Computed values

| Compound | Symmetry | System | Theory | Result | experiment |
|---|---|---|---|---|---|
| CsSrI3 (cesium strontium iodide) | Cmcm | - | r²SCAN | D_calc 4.11 g cm⁻³; decomposition energy ΔEd (compound minus competing phases) -11 meV/atom; cohesive energy per atom 3.17 eV atom⁻¹ | CsSrI3 (Cmcm): density = 4.25 g/cm³ (single crystal, Eu-doped) |
| Tl4SiS4 | Cc | - | r²SCAN | D_calc 6.34 g cm⁻³; decomposition energy ΔEd (compound minus competing phases) -27 meV/atom; cohesive energy per atom 3.40 eV atom⁻¹ | Tl4SiS4 (monoclinic): density = 6.59 g/cm³ (calculated from lattice parameters, X-ray) |
| HeV12Mo24C24 | R-3 | no spin | r²SCAN | D_calc 8.04 g cm⁻³; cohesive energy per atom 6.35 eV atom⁻¹; electronic density of states at the Fermi level N(EF) 0.479 per eV per atom | - |
| Sc2Co intermetallic | I4/mcm | - | r²SCAN | D_calc 4.40 g cm⁻³; decomposition energy ΔEd (compound minus competing phases) 63 meV/atom; electronic density of states at the Fermi level N(EF) 0.97 per eV per atom | - |
| Pd2LaB2C | I4/mmm | - | r²SCAN | D_calc 7.93 g cm⁻³; decomposition energy ΔEd (compound minus competing phases) 29 meV/atom; cohesive energy per atom 5.93 eV atom⁻¹; electronic density of states at the Fermi level N(EF) 0.32 per eV per atom | - |
| KCaCl3 (potassium calcium chloride) | Pnma | - | r²SCAN+rVV10 | D_calc 2.21 g cm⁻³; decomposition energy ΔEd (compound minus competing phases) -6 meV/atom; cohesive energy per atom 4.04 eV atom⁻¹ | density = 2.16 g/cm³ (chlorocalcite (orthorhombic)) |
| neodymium hafnium fluoride NdHf2F11 | Ibam | - | r²SCAN | D_calc 5.57 g cm⁻³; decomposition energy ΔEd (compound minus competing phases) 7 meV/atom | - |
| Al2CdGeN4 | I-42m | - | r²SCAN | D_calc 5.25 g cm⁻³; decomposition energy ΔEd (compound minus competing phases) 59 meV/atom; cohesive energy per atom 4.72 eV atom⁻¹ | - |
| lanthanum oxide La2O | P4/mmm | - | r²SCAN | D_calc 7.05 g cm⁻³; decomposition energy ΔEd (compound minus competing phases) 40 meV/atom; cohesive energy per atom 5.57 eV atom⁻¹; electronic density of states at the Fermi level N(EF) 0.99 per eV per atom | - |
| FeTe (iron telluride) | Cmme | - | r²SCAN+rVV10 | D_calc 6.06 g cm⁻³; decomposition energy ΔEd (compound minus competing phases) -26 meV/atom; cohesive energy per atom 3.82 eV atom⁻¹ | FeTe (P4/nmm): cohesive energy = 650 kJ/mol, or 3.37 eV per atom (heats of formation); FeTe (tetragonal, P4/nmm): density = 6.8 g/cm³ (298 K) |
| LaRhH | Cmcm | - | r²SCAN | D_calc 8.10 g cm⁻³; decomposition energy ΔEd (compound minus competing phases) 27 meV/atom; cohesive energy per atom 4.61 eV atom⁻¹; electronic density of states at the Fermi level N(EF) 0.33 per eV per atom | - |
| tantalum carbide Ta54C | P4/mmm | no spin | r²SCAN | D_calc 16.57 g cm⁻³; cohesive energy per atom 7.91 eV atom⁻¹; electronic density of states at the Fermi level N(EF) 1.152 per eV per atom | - |